DFT results

PbHfSr2O6 [Fm-3m, cubic]
functional: SevenNet-l3i5 (machine-learned potential)
Hill-averaged shear modulus GH: 66.50 GPa
isotropic Young's modulus in the Voigt–Reuss–Hill (VRH) scheme: 170.9 GPa
c11: 238.6 GPa
c12: 79.07 GPa
c44: 58.89 GPa
ν_VRH: 0.285

In4P3As [Cm]
functional: PET-OMAD-S (machine-learned potential)
Hill-averaged shear modulus GH: 29.85 GPa
isotropic Young's modulus in the Voigt–Reuss–Hill (VRH) scheme: 77.20 GPa

Sn3SSe2 [P-3m1, trigonal], keeping the Pb3SSe2 lattice
functional: MACE-MPA-0 (machine-learned potential)
Hill-averaged shear modulus GH: 19.33 GPa
isotropic Young's modulus in the Voigt–Reuss–Hill (VRH) scheme: 48.56 GPa
c11: 56.70 GPa
c12: 18.57 GPa
c13: 23.74 GPa
c33: 53.05 GPa

Al3NP2 [P3m1]
functional: GGA-PBE
Hill-averaged shear modulus GH: 48.34 GPa
isotropic Young's modulus in the Voigt–Reuss–Hill (VRH) scheme: 124.4 GPa
c11: 156.6 GPa
c12: 64.90 GPa
c13: 53.84 GPa
c33: 226.2 GPa

ZnHgMgTe3 [Imm2, orthorhombic]
functional: PET-OMAD-S (machine-learned potential)
Hill-averaged shear modulus GH: 13.79 GPa
isotropic Young's modulus in the Voigt–Reuss–Hill (VRH) scheme: 37.17 GPa

titanium orthosilicate [Cmmm, orthorhombic], keeping the SnSiO4 lattice
functional: MACE-MPA-0 (machine-learned potential)
Hill-averaged shear modulus GH: 108.2 GPa
isotropic Young's modulus in the Voigt–Reuss–Hill (VRH) scheme: 259.7 GPa
ν_VRH: 0.200
vL (polycrystal): 8.724 km s⁻¹
polycrystalline transverse sound velocity: 5.342 km s⁻¹
θD from elastic constants: 809.2 K

Mo2WTaP4 [Pmm2, orthorhombic]
functional: PET-OMat-S (machine-learned potential)
Hill-averaged shear modulus GH: 134.7 GPa
isotropic Young's modulus in the Voigt–Reuss–Hill (VRH) scheme: 333.2 GPa
ν_VRH: 0.236
vL (polycrystal): 6.417 km s⁻¹
polycrystalline transverse sound velocity: 3.770 km s⁻¹
θD from elastic constants: 505.6 K

CrAgRb2F6 [Fm-3m, cubic]
functional: SevenNet-l3i5 (machine-learned potential)
Hill-averaged shear modulus GH: 11.48 GPa
isotropic Young's modulus in the Voigt–Reuss–Hill (VRH) scheme: 31.55 GPa
c11: 59.09 GPa
c12: 33.11 GPa
c44: 10.57 GPa

ordered Sc0.375In0.25Al0.375N [C2/m, monoclinic]
functional: PET-OMat-S (machine-learned potential)
Hill-averaged shear modulus GH: 122.9 GPa
isotropic Young's modulus in the Voigt–Reuss–Hill (VRH) scheme: 303.8 GPa

ordered Sc0.25In0.25Al0.5N [P-42m, tetragonal]
functional: GGA-PBEsol
Hill-averaged shear modulus GH: 69.06 GPa
isotropic Young's modulus in the Voigt–Reuss–Hill (VRH) scheme: 182.2 GPa
c11: 214.6 GPa
c12: 140.6 GPa
c13: 141.0 GPa

ordered Cd0.75Zn0.25S [P-43m, cubic]
functional: Stillinger-Weber (force field)
Hill-averaged shear modulus GH: 38.56 GPa
isotropic Young's modulus in the Voigt–Reuss–Hill (VRH) scheme: 96.48 GPa
c11: 107.7 GPa
c12: 43.07 GPa
c44: 43.40 GPa
ν_VRH: 0.251

ordered Si0.5Ge0.5 [P6_3/mmc, hexagonal]
functional: PET-OMat-S (machine-learned potential)
Hill-averaged shear modulus GH: 14.36 GPa
isotropic Young's modulus in the Voigt–Reuss–Hill (VRH) scheme: 39.83 GPa
energy difference ΔE with respect to the P3m1 phase: 365.7 meV per atom
ν_VRH: 0.387
vL (polycrystal): 4.144 km s⁻¹
polycrystalline transverse sound velocity: 1.778 km s⁻¹